Computed values

Zr on La's site next to interstitial H in hexagonal La2O3 (P-3m1) (charge +1, spin 1/2, about C1 symmetry, nucleus: La with 7 O at 2.33 to 2.94 Å and 1 H at 2.71 Å, 2.71 Å from the atom with the most spin) was studied in DD-PBE0 on HSE06 geometries (remark: this charge is never the stable one), where its net spin within the atom's Voronoi cell equals 0.032 electrons.